Calculated properties

compound	symmetry	system	theory	remark	result
baddeleyite-type hafnia	-	vacancy on the hafnium sublattice adjacent to interstitial hydrogen	PBE0	the host may rearrange around v_Hf–H_i(-5); v_Hf–H_i(-5) may not be converged	(5−/3−) CTL above the VBM 5.74 eV
tetragonal As4 Cd2 Si1 Sn1	I-4, tetragonal	antimony incorporated on the tin sublattice	HSE06	-	(0/1+) CTL above the VBM 0.91 eV; (0/1+) CTL below the CBM 0.00 eV
α-aluminum oxide	R-3c, rhombohedral	carbon incorporated on the aluminum sublattice adjacent to gallium incorporated on the aluminum sublattice	r2SCAN	-	(2+/3+) CTL above the VBM -0.37 eV; (1+/2+) CTL above the VBM 0.04 eV
defect chalcopyrite HgAl2Se4	I-4	Al vacancy, site 2b at 0 0 0.5	r2SCAN with HSE06 band edges	further charges may be stable	(2+/3+) CTL above the VBM 0.62 eV; (2+/3+) CTL below the CBM 1.79 eV; (1+/2+) CTL above the VBM 0.91 eV; (1+/2+) CTL below the CBM 1.50 eV; (1−/1+) CTL above the VBM 1.18 eV; (1−/1+) CTL below the CBM 1.23 eV